rhombohedral CuLaO₃, Cl dopant on a Cu site, 1 of 8 replaced by WC -> density of states N(E) averaged over approximately EF ± 0.4 eV 0.185 states/eV per atom
Al₃AuY₃Ge₂ (P31m, trigonal), Hf dopant on an Y site, 1 of 9 replaced by GGA-PBEsol -> density of states N(E) averaged over approximately EF ± 0.4 eV 0.473 states/eV per atom
Sc₅Se₄ (I4/m, tetragonal), neutral Se monovacancy, 27-site supercell by GGA-PBEsol -> density of states N(E) averaged over approximately EF ± 0.4 eV 0.877 states/eV per atom
YMn2Al5 (I4/mmm), neutral Mn vacancy, 32-atom cell by HSE12s -> density of states N(E) averaged over approximately EF ± 0.4 eV 0.320 states/eV per atom, spin polarization near the Fermi level -30.47 %, net spin magnetisation per cell 25.97 μB, largest local magnetic moment (spin contribution) 4.075 μB
Sc₆Mg₂C (Fm3̄m, cubic), B dopant on a C site, 1 of 4 replaced by r²SCAN -> density of states N(E) averaged over approximately EF ± 0.4 eV 0.991 states/eV per atom
InCaGe (P6₃/mmc, hexagonal) by OFR2 -> density of states N(E) averaged over approximately EF ± 0.4 eV 0.207 states/eV per atom
TiMoCu (P4/nmm), neutral Cu-on-Ti antisite, 24-atom cell by HSE -> density of states N(E) averaged over approximately EF ± 0.4 eV 0.459 states/eV per atom
Ga₇CuBa₂ (Cmm2, orthorhombic) by r2SCAN+SOC (remark: doubtful) -> density of states N(E) averaged over approximately EF ± 0.4 eV 0.329 states/eV per atom
Ga₂Cu₃Ca₂ (C2/m, monoclinic) by GGA-PBEsol -> density of states N(E) averaged over approximately EF ± 0.4 eV 0.476 states/eV per atom
Al₅NiHf (P4/mmm, tetragonal), Ti dopant on a Hf site, 1 of 4 replaced by r²SCAN -> density of states N(E) averaged over approximately EF ± 0.4 eV 0.372 states/eV per atom
Cu₂Rh₅Mn (I4/mmm, tetragonal) by AM05 -> density of states N(E) averaged over approximately EF ± 0.4 eV 1.166 states/eV per atom, spin polarization near the Fermi level 22.99 %, largest local magnetic moment (spin contribution) 2.692 μB
ordered Ta₀.₅Nb₁.₅C (Pmc2₁, orthorhombic) by AM05 -> density of states N(E) averaged over approximately EF ± 0.4 eV 0.420 states/eV per atom
NbMo3Se6Te2 (P1), Bi substituting for Te (next to 1 Mo and 2 Nb), 1 in 4 by rev-vdW-DF2 (remark: doubtful: the average over energy may be far from the value at the Fermi level itself, and can even change the other way) -> density of states N(E) averaged over approximately EF ± 0.4 eV 0.247 states/eV per atom
TiV2Si6 (C222) by HISS -> density of states N(E) averaged over approximately EF ± 0.4 eV 0.241 states/eV per atom
AgS₂ (Pa3̄, cubic), neutral Ag antisite on the S site, 24-site supercell by v2-sregTM -> density of states N(E) averaged over approximately EF ± 0.4 eV 0.463 states/eV per atom
Si₅CGe₄ (Cm, monoclinic), Al dopant on a Si site (site 4 of 5), 1 of 20 replaced by r²SCAN -> density of states N(E) averaged over approximately EF ± 0.4 eV 0.108 states/eV per atom